Simulation summary

## a-GeS2, reaction S-S + H2O → S-OH + H-S of one molecule with one S-S bond, at one 2.06 Å bond picked for a low transition state, with the attacked S bonded to 1 S and 1 Ge, and the leaving S to 1 S and 1 Ge at an angle of 100° to the bond, with the molecule beside it, before it reacts
r2SCAN+rVV10 results
remark: a learned potential made the glass
net charge on the attacked S by Bader partitioning: -0.32 e
Bader charge on the leaving S atom: -0.30 e
q_Bader(O of the molecule): -1.23 e
partial charge (Bader) on the transferred H: 0.61 e